Computed values

crystal, space group, system, method, remark, result
Sr3O(CO4), I4/mcm, "La on Sr's site, site 8h at 0.18 0.68 0, in the growth that favours it most", r2SCAN with HSE06 band edges, further charges may be stable, formation energy at the VBM for charge state +1 -2.24 eV
PdSO4, C2/c, interstitial Cu, r2SCAN with HSE06 band edges, further charges may be stable, no-phonon line energy for hole trapping by the defect in charge state 0 1.88 eV; Franck–Condon shift for hole capture at charge 0 0.68 eV; average vibrational quantum for hole capture by a center of charge 0 71 meV; lower bound on the Huang–Rhys factor S for hole capture in charge state 0 9.5; classical barrier for nonradiative hole capture in charge state 0 0.53 eV; photoluminescence peak energy for radiative recombination of a valence-band hole with the defect in charge state 0 1.20 eV
orthorhombic carnegieite NaAlSiO₄, -, "Al_Na center, site 4a at 0.02 0.05 0, in the growth that favours it most", r2SCAN with HSE06 band edges, further charges may be stable, formation energy at the VBM for charge state +2 -4.69 eV; formation energy at the VBM for charge state +1 -0.32 eV; formation energy at the VBM for charge state 0 4.38 eV
orthorhombic SrAgAsO₄, #63, "(010)-oriented surface, outermost layer a half-occupied layer of O, subsurface Ag, from the bulk band edges", r²SCAN, -, E_vac − E_CBM 4.8 eV
cubic ordered In₀.₂₅Al₀.₇₅P, #215, -, r²SCAN, -, formation energy -0.6 eV per atom
monoclinic RbMnP₂O₇, #14, "(110)-oriented surface, outermost layer O, subsurface a half-occupied layer of Rb₂O₂ and Rb", r2SCAN+U, -, "surface relaxation Δz of the outer O atoms (relative to the slab center, outward positive) -0.06 Å"
gallium arsenide (GaAs), -, (O_As + Te_As) complex, HSE06, the host may rearrange around O_As–Te_As(0), "association energy (EF at midgap, energy cost of separating the pair) 0.26 eV; association energy (neutral defects, energy cost of separating the pair) 1.30 eV"
hexagonal YbCuSi, #194, "(101̄0)-oriented surface, outermost layer a half-occupied layer of CuSi, subsurface a half-occupied layer of CuSi and 2 Yb", r²SCAN, -, "surface relaxation Δz of the outer Cu atoms (relative to the slab center, outward positive) -0.15 Å; surface relaxation Δz of the outer Si atoms (relative to the slab center, outward positive) -0.15 Å"